Computed values

LiAgAlInS4 [I-4]
functional: SG4
orientationally averaged effective hole mass (harmonic average): 1.526 m₀

pyrochlore-type La2Zr2O7, biaxially strained by +2.4% in the (111) plane
functional: r2SCAN+SOC
remark: doubtful
orientationally averaged effective hole mass (harmonic average): 0.857 m₀

Cd4AtI7 [Cm]
functional: HSE
remark: doubtful
orientationally averaged effective hole mass (harmonic average): 0.786 m₀

C46H54Si2 [P-1]
functional: mBEEF
remark: doubtful
orientationally averaged effective hole mass (harmonic average): 2.440 m₀

B2 SrO, at p = 5 GPa
functional: PBEsol+D3
orientationally averaged effective hole mass (harmonic average): 0.657 m₀

BaHfTa2O8 [P-3m1]
functional: optPBE-vdW
orientationally averaged effective hole mass (harmonic average): 2.985 m₀

BaHfSb2O8 [C2/m], biaxially strained by +1.5% in the (001) plane
functional: HSE
remark: doubtful
orientationally averaged effective hole mass (harmonic average): 4.274 m₀

Ga2AlP3 [Cm]
functional: r²SCAN
orientationally averaged effective hole mass (harmonic average): 0.330 m₀

CuGa2PS2 [I-4m2], under uniaxial strain of +3% in the [001] direction
functional: r²SCAN
orientationally averaged effective hole mass (harmonic average): 0.406 m₀
strain energy per atom: 4.242 meV atom⁻¹
uniaxial stress (tension positive): 2.404 GPa

N [P6_3/mmc], biaxially strained by -1% in the (0001) plane
functional: TASK
remark: doubtful
orientationally averaged effective hole mass (harmonic average): 3.555 m₀

CsSnF3 [R3c]
functional: GGA-PBEsol
orientationally averaged effective hole mass (harmonic average): 1.126 m₀

Pb2H6Zn [P2_1/c]
functional: r²SCAN
orientationally averaged effective hole mass (harmonic average): 0.426 m₀

BaLaNO [R3m], biaxially strained by -0.8% in the (0001) plane
functional: r²SCAN
orientationally averaged effective hole mass (harmonic average): 1.104 m₀
strain energy per atom: 1.669 meV atom⁻¹
average of the two in-plane principal stresses (tension taken as positive): -1.516 GPa

PtBr2I2 [Cmmm]
functional: r2SCAN+D3(BJ)
orientationally averaged effective hole mass (harmonic average): 0.961 m₀

Ba4Hf3O10 [I4/mmm], under uniaxial strain of -1% in the [001] direction
functional: r²SCAN
remark: doubtful
orientationally averaged effective hole mass (harmonic average): 1.470 m₀

ordered Mg0.4Zn0.6S [Imm2], under uniaxial strain of +1% in the [010] direction
functional: GGA-PBEsol
orientationally averaged effective hole mass (harmonic average): 0.479 m₀
strain energy per atom: 0.417 meV atom⁻¹
uniaxial stress (tension positive): 0.687 GPa